HSE run on SrCa3Mg in Pm-3m, cubic, indium dopant on a magnesium site (InMg), on 1 of 6 sublattice sites finished: substitution energy = -1.1 eV
r²SCAN run on ScZrZn3, (010)-cut slab, ca. 13 Å thick, in the ordered crystal's own setting, outermost Sc sites occupied by Lu finished: density of states within about 0.2 eV of the Fermi level = 0.610 states/eV per atom
r²SCAN run on LiTl2TiCl6 in P-3m1, (10-10) surface, 5.9 Å film finished: surface energy = 0.1 J/m2
SG4 run on Ta3VN4 in P-6m2, hexagonal finished: theoretical band gap = 0.0 eV